Calculated properties

formula  space group  method  result
orthorhombic Ga2CaTe4  Cccm  Boltzmann equation in r2SCAN  fractional contribution of intermode tunnelling to κph at T = 300 K from the phonon Boltzmann equation in r2SCAN 9.09 %; lattice thermal conductivity anisotropy ratio κ_max/κ_min at 300 K (BTE, r2SCAN) 2.31; lowest directional κL at 300 K (r2SCAN, phonon BTE) 0.81 W/m-K; mean relative phonon linewidth at 300 K (BTE, r2SCAN) 3.06 %; avg. lattice thermal conductivity (LTC) at 300 K with the r2SCAN meta-GGA 1.18 W/m-K
orthorhombic MnK2Se2  Ibam  Boltzmann equation in r2SCAN+rVV10  fractional contribution of intermode tunnelling to κph at T = 300 K from the phonon Boltzmann equation in r2SCAN 9.26 %; mean relative phonon linewidth at 300 K (BTE, r2SCAN) 2.94 %
kyawthuite (bismuth antimonate)  -  Boltzmann equation in r2SCAN  fractional contribution of intermode tunnelling to κph at T = 300 K from the phonon Boltzmann equation in r2SCAN 3.43 %; lattice thermal conductivity anisotropy ratio κ_max/κ_min at 300 K (BTE, r2SCAN) 1.74; lattice thermal conductivity along the least conductive direction at 300 K (r2SCAN) 6.18 W/m-K; mean relative phonon linewidth at 300 K (BTE, r2SCAN) 1.43 %; isotropic average of the lattice thermal conductivity tensor at 300 K (Boltzmann transport, r2SCAN meta-GGA) 7.94 W/m-K
double perovskite RuGdSr2O6  -  Boltzmann equation in r2SCAN  fractional contribution of intermode tunnelling to κph at T = 300 K from the phonon Boltzmann equation in r2SCAN 13.00 %; mean relative phonon linewidth at 300 K (BTE, r2SCAN) 3.00 %
InGaAsP  R3m  Boltzmann equation in r2SCAN  fractional contribution of intermode tunnelling to κph at T = 300 K from the phonon Boltzmann equation in r2SCAN 0.00 %; lattice thermal conductivity anisotropy ratio κ_max/κ_min at 300 K (BTE, r2SCAN) 1.03; lowest directional κL at 300 K (r2SCAN, phonon BTE) 21.10 W/m-K; mean relative phonon linewidth at 300 K (BTE, r2SCAN) 1.00 %; avg. lattice thermal conductivity (LTC) at 300 K with the r2SCAN meta-GGA 21.5 W/m-K
tetragonal Sn2CdBeP4  I-4  Boltzmann equation in r2SCAN+rVV10  fractional contribution of intermode tunnelling to κph at T = 300 K from the phonon Boltzmann equation in r2SCAN 0.28 %; lattice thermal conductivity anisotropy ratio κ_max/κ_min at 300 K (BTE, r2SCAN) 1.11; lowest directional κL at 300 K (r2SCAN, phonon BTE) 17.46 W/m-K; mean relative phonon linewidth at 300 K (BTE, r2SCAN) 0.55 %; isotropic average of the lattice thermal conductivity tensor at 300 K (Boltzmann transport, r2SCAN meta-GGA) 18.69 W/m-K
rhombohedral ordered Hg0.2Cd0.8Te  R3m  Boltzmann equation in r2SCAN+rVV10  fractional contribution of intermode tunnelling to κph at T = 300 K from the phonon Boltzmann equation in r2SCAN 7.96 %; lattice thermal conductivity anisotropy ratio κ_max/κ_min at 300 K (BTE, r2SCAN) 1.51; lowest directional κL at 300 K (r2SCAN, phonon BTE) 1.03 W/m-K; mean relative phonon linewidth at 300 K (BTE, r2SCAN) 4.50 %; isotropic average of the lattice thermal conductivity tensor at 300 K (Boltzmann transport, r2SCAN meta-GGA) 1.38 W/m-K
MgGa2Te4  I-4  Boltzmann equation in r2SCAN+rVV10  fractional contribution of intermode tunnelling to κph at T = 300 K from the phonon Boltzmann equation in r2SCAN 1.08 %; κL,max/κL,min (r2SCAN+vdW, 300 K) 1.37; lattice thermal conductivity along the least conductive direction at 300 K (dispersion-corrected r2SCAN) 3.66 W/m-K; mean phonon Γ/ω (r2SCAN+vdW, 300 K) 0.9 %; isotropic average of the lattice thermal conductivity tensor at 300 K (Boltzmann transport, r2SCAN meta-GGA) 4.11 W/m-K